Simulation summary

formula & space group & case & functional & remark & result \\
\hline
gas-phase dissociative electron attachment e⁻ + SiHEt → SiEt + H⁻ & - & - & B2GP-PLYP-D3(BJ)//ωB97X-D3(BJ) & not checked against measurements & thermodynamic threshold (T = 0 K) 2.57 eV \\
gaseous Ni(CO)3(thf) & - & name: tricarbonyl(tetrahydrofuran)nickel & binary-encounter-Bethe (BEB) theory on Hartree-Fock orbitals with an ωB97M-V threshold & not checked against measurements; its ionization threshold is unsure; Hartree-Fock's electronic state may differ from DFT's & total electron-impact ionization cross section at 8 eV 0.0565 Å²; total electron-impact ionization cross section at 10 eV 0.247 Å²; total electron-impact ionization cross section at 12 eV 0.586 Å²; total electron-impact ionization cross section at 15 eV 1.57 Å²; total electron-impact ionization cross section at 20 eV 4.81 Å²; total electron-impact ionization cross section at 30 eV 11.5 Å² \\
sinoite (disilicon dinitride oxide) & - & $\mathrm{Va_{O}}$-$\mathrm{B_{Si}}$ pair, charge 0, spin 1/2, about C1 symmetry, nucleus: N with 3 Si at 1.72 to 1.74 Å, 1.74 Å from the atom with the most spin & hybrid DFT (HSE06) & - & a$_{iso}$(¹⁴N) 27.1 MHz; nitrogen-14 anisotropic hyperfine parameter (A∥ − a)/2 4.40 MHz; ¹⁴N quadrupole coupling constant e²qQ/h -2.04 MHz; EFG asymmetry parameter η 0.14; spin density integrated over the atom's Voronoi cell 0.086 electrons; integrated s spin density inside the atomic PAW sphere 0.010 electrons \\
molybdenum disilicide (MoSi$_2$) & I4/mmm & free-standing 1.13 nm thick (110) film, slab of 5 atomic layers, ordered H adlayer (5.6 atoms/nm²) on the top surface & DFT (r2SCAN) & not checked against measurements & energy of adsorption per hydrogen atom from 1/2 H$_2$, negative when bound, neglecting zero-point vibrations -0.24 eV \\
the reaction Al(CH3)2Cl2* + NiCl* → Al(CH3)Cl2* + Ni(CH3)Cl* on Al/Ni-terminated NiAl(110) & - & - & RPBE//rev-vdW-DF2 & only an estimate, as no saddle converged & reaction barrier referenced to the separately adsorbed reactants 0.82 eV \\
overlayer of NH on Si-terminated Mo$_3$Si(110) & - & surface cell area 1.35 nm² & rev-vdW-DF2 & the surface itself rearranges & work function at an adsorbate density of 11.8 nm⁻² 3.18 eV; Δq$_{Bader}$ per adsorbate (mean, negative for electron gain) at 11.8 nm⁻² -1.27 e; work function at an adsorbate density of 13.3 nm⁻² 3.17 eV; Δq$_{Bader}$ per adsorbate (mean, negative for electron gain) at 13.3 nm⁻² -1.27 e; work function at an adsorbate density of 14.0 nm⁻² 3.20 eV; Δq$_{Bader}$ per adsorbate (mean, negative for electron gain) at 14.0 nm⁻² -1.25 e \\
α-alumina & - & $\mathrm{P_{i}}$, charge state +3, free-carrier scattering neglected, defect concentration 1 × 10²⁰ cm⁻³ & HSE06 (partly with r²SCAN force constants) + T-matrix and Boltzmann transport & the same calculation in r2SCAN missed its lab check on dopants that give free carriers; the defect's scattering is probably a little low & mean inverse phonon lifetime at 2 THz from defect-induced force-constant changes alone 1.7 ns⁻¹; mean inverse phonon lifetime at 3 THz from defect-induced force-constant changes alone 9.8 ns⁻¹; mean inverse phonon lifetime at 4 THz from defect-induced force-constant changes alone 42 ns⁻¹; mean inverse phonon lifetime at 6 THz from defect-induced force-constant changes alone 360 ns⁻¹; mean inverse phonon lifetime at 8 THz from defect-induced force-constant changes alone 310 ns⁻¹; mean inverse phonon lifetime at 12 THz from defect-induced force-constant changes alone 280 ns⁻¹ \\
amorphous SiO$_2$ with an amorphous HfO$_2$ overlayer (model #2) & - & mean line of the regular Si atoms inside the amorphous SiO2 in a stack & r²SCAN ΔSCF on HSE06 geometries & one small model of the interface & Si 2p binding energy relative to the valence band maximum of amorphous HfO$_2$, calibrated to one measured peak 100.94 eV \\
ordered In$_{0.75}$Al$_{0.25}$As & P$\bar{4}$3m & $\mathrm{Mo_{i}}$, atomically ordered alloy & r²SCAN+rVV10 with HSE06 band edges & a lower state may be missing; a charge may not be stable; an unsure finite-size correction; such peaks were too low in GaN & luminescence peak if a centre of charge +3 captures an electron radiatively 0.70 eV \\
amorphous InGaZnO4 & - & In atom (bonded to 6 O; 3.94 Å from the defect) at interstitial H (charge -1; as H on metal; nearest metals Zn at 1.6 Å, Zn at 1.8 Å, In at 2.7 Å, In at 2.7 Å and Zn at 3.2 Å) & DFT (r2SCAN) & such values missed their lab check, which had only other elements; a learned potential made the glass; usually not the lowest form at this charge; includes a lasting rearrangement of the glass & ¹¹⁵In NMR quadrupolar coupling parameter C_Q -114 MHz; EFG asymmetry parameter η 0.84 \\
amorphous 1:1:2 indium-gallium-zinc oxide & - & Zn atom (neighbours O at 1.90, 1.98, 1.98 and 2.05 Å; nearest metal Zn at 2.93 Å; 2.38 Å from the defect) at interstitial H (charge 0; as H on metal; nearest metals Zn at 1.8 Å, Zn at 2.4 Å, Zn at 2.4 Å, Zn at 2.7 Å and Zn at 3.1 Å) & LAK on r²SCAN geometries & a learned potential made the glass; the isotropic part lacks core polarization; this form is never the stable one in HSE06 & isotropic ⁶⁷Zn hyperfine coupling constant -13.6 MHz; principal ⁶⁷Zn hyperfine coupling constant of smallest magnitude -10.8 MHz; ⁶⁷Zn hyperfine principal value (intermediate in magnitude) -13.5 MHz; principal ⁶⁷Zn HFCC (largest in magnitude) -16.4 MHz \\
the gas-phase reaction IrCp(vtms)(CO) → IrCp(CO) + SiMe3(vinyl) & - & vtms: vinyltrimethylsilane & a collision-limit estimate on CCSD(T)//PBE0-D3(BJ) & not checked against measurements; a ground state's spin is unsure & log10(k∞,max/s⁻¹) at 200 °C -8.5; log10(k∞,max/s⁻¹) at 300 °C -3.3; log10(k∞,max/s⁻¹) at 400 °C 0.3 \\
CrB-type strontium monosilicide & Cmcm & at the r2SCAN equilibrium geometry, lattice constants ordered c < a < b & r²SCAN + SOC & - & average Fermi velocity 4.75 ×10⁵ m/s \\
oxidative attack of H$_2$O$_2$ on the In–As bond of the In(OH)$_2$(H$_2$O)–AsH$_2$ cluster model of InAs in water & - & 3 additional explicit water molecules, 1 M etchant, stepwise oxidation & DLPNO-CCSD(T)/CBS//B3LYP-D4 plus ωB97M-V/SMD solvation & this method missed its lab check; B3LYP-D4 and ωB97M-V disagree, so the saddle may be misplaced; the metal has fewer neighbors than in many solids, so may react far more easily than its film; the metal may hold too few waters; ωB97M-V's barriers on metals are below measured ones & effective activation Gibbs energy at 25 °C (maximum rise above the lowest preceding minimum, reactants included) 98.3 kJ/mol; common logarithm of the transition-state theory (TST) rate per bond per second in 1 molar etchant at 25 °C -4.4 \\
gas-phase dissociative ionization e⁻ + LaCp3 → LaCp2 + Cp⁺ + 2 e⁻ & - & - & ωB97M-V//ωB97X-D3(BJ) & not checked against measurements & thermodynamic threshold (T = 0 K) 12.70 eV \\
gas-phase dissociative electron attachment e⁻ + Mo(EtCp)2H → Mo(EtCp)2 + H⁻ & - & - & ωB97M-V//ωB97X-D3(BJ) & not checked against measurements & thermodynamic threshold (T = 0 K) 1.88 eV \\
V_O defect in the interface region of a-Al$_2$O$_3$ on a-SiO$_2$ & - & 0.6 Å into the amorphous Al2O3 from interface 1, total charge +2, reaction: H in the O vacancy + H on a nearby anion → the vacancy + H2 & r²SCAN + harmonic transition-state theory & one path at one site in one model; the H2 is bound to the site; only H's modes are counted; no tunnelling; not checked against measurements & forward H/D kinetic isotope effect at 125 °C 3.9; forward H/D kinetic isotope effect at 400 °C 2.3; ratio of reverse rate constants for H and D, k$_r$(H)/k$_r$(D), at 125 °C 1.9; ratio of reverse rate constants for H and D, k$_r$(H)/k$_r$(D), at 400 °C 1.7 \\
oxygen adatom on free-standing single-layer 1T-SnS$_2$ & - & - & dielectric-dependent range-separated hybrid r²SCAN & the same atoms are lower as another defect; one charge is never the lowest in HSE06 (negative U); such values missed their lab check & (+2/+1) CTL above the VBM 1.66 eV; (+2/+1) CTL below the CBM 1.93 eV; defect level ε(+2/+1) with respect to the vacuum level -6.37 eV \\
carbon (C) & Fd$\bar{3}$m & $\mathrm{As_{i}}$, q = +2, 1 unpaired spin, defect density 1e20 cm⁻³, without phonon-carrier scattering & HSE06 (partly with r²SCAN force constants) + T-matrix and Boltzmann transport & the same calculation in r2SCAN missed its lab check on dopants that give free carriers; leaves out scattering by the defect's spin or reorientation; from a small supercell, whose images affect the defect strongly & lattice thermal conductivity reduction at 300 K 84 %; defect-induced thermal resistivity at 300 K 2.0 m K/kW \\
α-quartz silica & P3$_2$21 & $\mathrm{Fe_{i}}$, spin-3/2 center with charge +1 and roughly C2 symmetry & r²SCAN on HSE06 geometries & - & total spin population on the Fe atoms 2.90 electrons; total spin population on the O atoms 0.11 electrons; total spin population on the Si atoms -0.01 electrons \\
amorphous Ga-Zn-O with Ga:Zn = 1:1 & - & O atom (bonded to 1 Ga and 3 Zn at 1.84 to 2.12 Å), non-defective cell, melt-quench realization 2 & HSE06 on r²SCAN geometries & such values missed their lab check; a learned potential made the glass & ¹⁷O QCC (C_Q) -3.93 MHz \\
zinc-blende ZnS & F-43m & interstitial H, in its lowest form at each charge & DFT (r2SCAN) & not checked against measurements & (+1/−1) CTL above the VBM 1.70 eV; pressure derivative of the (+1/-1) level position above the valence-band maximum -32 meV/GPa; pressure derivative of the (+1/-1) level depth below the conduction-band minimum 91 meV/GPa \\
a single Mn adatom on bare β-Si3N4(0001) & - & - & HSE06//r²SCAN+rVV10 & the same calculation in r2SCAN+rVV10 missed its lab check on barriers; the program warned about an electronic state; the surface is metastable, as it has a lower form & minimum activation energy for surface diffusion by hopping 1.540 eV \\
adsorbed CH$_3$CNHC on Rh(111) & - & - & rev-vdW-DF2 & - & adsorbate net charge from Bader charge analysis -0.18 e; adsorption-induced work function shift Δφ for a surface area of 1.01 nm² per adsorbate -1.15 eV; highest unscaled harmonic adsorbate frequency ω$_{max}$ 3338 cm^-1 \\
a free-standing (110) film of 3 cation layers cut from rock salt (Fm-3m) MgO & - & bare & r²SCAN+rVV10 & not checked against measurements & effective coordination number (ECoN) of cation layer 1, counted from the surface (average of the two surfaces) 4.0; effective coordination number (ECoN) of cation layer 2, counted from the surface (average of the two surfaces) 6.0 \\
*CCHC → *CCC + *H on Al$_3$Ta(110) (Al-terminated) & - & - & harmonic transition-state theory on r²SCAN+rVV10//rev-vdW-DF2 & the same calculation in rev-vdW-DF2 missed its lab check on barriers & log10 of the forward rate coefficient in s⁻¹ at 200 °C -0.1; log10 of the forward rate coefficient in s⁻¹ at 300 °C 2.2; log10 of the forward rate coefficient in s⁻¹ at 400 °C 3.9; log₁₀(k_−1/s⁻¹), reverse step, per site with θ = 1 for each reacting adsorbate, T = 300 °C 1.0 \\
amorphous 4:1:1 indium-gallium-zinc oxide & - & O atom (bonded to 1 In, 1 Ga and 1 Zn at 1.88 to 2.14 Å), non-defective cell, melt-quench realization 2 & HSE06 on r²SCAN geometries & such values missed their lab check; a learned potential made the glass & ¹⁷O QCC (C_Q) 4.04 MHz \\
elementary step SiHCH$_3$* → CH$_3$* + SiH* on Ni-terminated δ-phase Ni$_2$Si(100) (b < a < c setting) & - & - & harmonic transition-state theory on optB88-vdW//rev-vdW-DF2 & the same calculation in rev-vdW-DF2 missed its lab check on barriers & log10 of the forward rate coefficient in s⁻¹ at 200 °C 2.2; log10 of the forward rate coefficient in s⁻¹ at 300 °C 4.0; log10 of the forward rate coefficient in s⁻¹ at 400 °C 5.2; log₁₀(k_−1/s⁻¹), reverse step, per site with θ = 1 for each reacting adsorbate, T = 300 °C 8.7 \\
wurtzite GaN with 8.33% B on the cation sublattice & - & ε = +1% (biaxial), (0001) film, Ga$_{44}$B$_4$N$_{48}$ SQS supercell, collective wurtzite-to-wurtzite inversion via the layered-hexagonal geometry & DFT (PBEsol) & the same calculation in r2SCAN+rVV10 missed its lab check; real films switch at far lower fields & intrinsic coercive field for forward switching, from the steepest slope of the energy path 36.7 MV/cm; E$_c$,int from the path's maximum slope, backward direction 37.2 MV/cm \\
gas-phase addition of SiH$_4$ to MoOCl$_3$ to form Mo(SiH$_3$)(OH)Cl$_3$ & - & - & r²SCAN-D4//ωB97X-D3(BJ) & not checked against measurements & enthalpic barrier at 298 K from infinitely separated reactants along the doublet reaction path 139.5 kJ/mol \\
N at 7 atoms per nm² sandwiched between hcp Ru(0001) leads & - & from bottom to top, no twist between close-packed directions & DFT (r2SCAN) & an idealized interface & net areal charge of the N from Bader (QTAIM) partitioning -7.8 e/nm² \\
m-phase Hf$_{0.5}$Zr$_{0.5}$O$_2$ (P21/c) containing lanthanum at 12.5% and tantalum at 12.5% of all cations & - & unstressed, disorder represented by a single Hf$_{12}$Zr$_{12}$La$_4$Ta$_4$O$_{64}$ quasirandom cell & DFT (PBEsol) & - & average clamped static dielectric constant 22.2; lowest principal static dielectric constant at constant strain 17.6; intermediate principal static dielectric constant at constant strain 23.2; highest principal static k value at fixed strain 25.7 \\